[r2SCAN+rVV10] one gallium atom on free-standing graphene with a six-atom hole (one ring) whose 6 rim atoms each carry one fluorine atom, at its landing site (remark: this method missed its lab check): normal distance to the central plane of the 2D layer = 2.15 angstrom
[r2SCAN+rVV10] one Br atom on free-standing monolayer H-phase MoS2 with the closest cross-face pair of S vacancies, translocation transition state (remark: bonds of the sheet break open; new bonds form within the sheet): d⊥ from the sheet midplane = 0.00 angstrom, Bader effective charge of Br = -0.48 e, local magnetic moment of Br (PAW sphere) = 0.03 μB, minimum Br(guest)–Mo(sheet) distance = 2.39 angstrom, largest atomic shift in the 2D host lattice = 1.46 angstrom, distortion energy of the sheet = 5.06 eV
[r2SCAN+rVV10] lone titanium (Ti) atom on free-standing pristine monolayer h-BN, lattice stretched 6% in both in-plane directions, at its landing site (remark: this method missed its lab check): normal distance to the central plane of the 2D layer = 1.92 angstrom
[r2SCAN+rVV10] one Si atom on free-standing graphene with a hole left by removing the six carbons of one ring, landing-site geometry: d⊥ from the sheet midplane = 0.35 angstrom, Bader effective charge of Si = 1.41 e, local magnetic moment of Si (PAW sphere) = 0.04 μB, minimum Si(guest)–C(sheet) distance = 1.90 angstrom, largest atomic shift in the 2D host lattice = 0.15 angstrom
[r2SCAN+rVV10] one In atom on free-standing pristine monolayer 1H-MoS2, at 2% biaxial tension, at the transition state for crossing the sheet: normal distance to the central plane of the 2D layer = 1.46 angstrom, QB(In) = 0.90 e, atomic moment of indium by Hirshfeld analysis = 0.00 μB, total magnetization = 1 μB, shortest In–S distance d_min = 2.28 angstrom, shortest In–Mo distance d_min = 2.55 angstrom
[r2SCAN+rVV10] one S atom on free-standing graphene with a four-atom hole (one C and its three neighbours), landing-site geometry (remark: bonds of the sheet break open): d⊥ from the sheet midplane = 0.57 angstrom, Bader effective charge of S = 0.50 e, local magnetic moment of S (PAW sphere) = 0.00 μB, minimum S(guest)–C(sheet) distance = 1.68 angstrom, largest atomic shift in the 2D host lattice = 0.51 angstrom, total spin moment Ms = 0.00 μB
[r2SCAN+rVV10] single Nb adatom on suspended graphene with a 555-777 divacancy (3 pentagons, 3 heptagons), at the transition state for crossing the sheet: normal distance to the central plane of the 2D layer = 0.37 angstrom, QB(Nb) = 1.69 e, shortest Nb–C distance d_min = 1.94 angstrom, E_def of the sheet = 9.60 eV
[r2SCAN+rVV10] one Cs adatom on free-standing 1L 1H-MoS2 with one substitutional Re (Re_Mo), at its landing site (remark: this method missed its lab check): normal distance to the central plane of the 2D layer = 4.42 angstrom
[r2SCAN+rVV10] Pd single atom + 2 V_Se2 (adjacent columns) in free-standing 1H-MoSe2 monolayer, at its energetically most favourable site: normal distance to the central plane of the 2D layer = 1.99 angstrom, QB(Pd) = -0.19 e, atomic moment of palladium by Hirshfeld analysis = 0.00 μB, total magnetization = 0.0 μB, shortest Pd–Mo distance d_min = 2.63 angstrom, shortest Pd–Se distance d_min = 2.79 angstrom